Simulation summary

| Formula | Case | Method | Result |
|---|---|---|---|
| reaction Al(CH3CH(CH2)CH3)(EtCp)* → Al(EtCp)* + CH3CH(CH2)CH3* on Al-terminated Ni2Al3(10-11) | - | rev-vdW-DF2 | TS Al···C distance (bond cleavage) 3.68 angstrom; magnitude of the imaginary frequency at the transition state in the rigid-slab approximation 138 cm⁻¹; ZPE(TS) − ZPE(reactant state) -0.02 eV |
| reaction Al(CH3CH(CH2)CH3)I* → AlI* + CH3CH(CH2)CH3* on Al/Cu-terminated η2-CuAl(001) (axes b < c < a) | - | rev-vdW-DF2 | TS Al···C distance (bond cleavage) 3.48 angstrom; magnitude of the imaginary frequency at the transition state in the rigid-slab approximation 50 cm⁻¹; q$_{ads}$(TS), net Bader charge -0.97 e; ZPE(TS) − ZPE(reactant state) -0.04 eV |
| the reaction Al(CH3)3* → Al(CH3)2* + CH3* on Mo(110) precovered with 6.2 O per nm² | 1.12 nm² cell | rev-vdW-DF2 | TS Al···C distance (bond cleavage) 2.58 angstrom; magnitude of the imaginary frequency at the transition state in the rigid-slab approximation 135 cm⁻¹; q$_{ads}$(TS), net Bader charge -0.02 e; ZPE(TS) − ZPE(reactant state) -0.02 eV |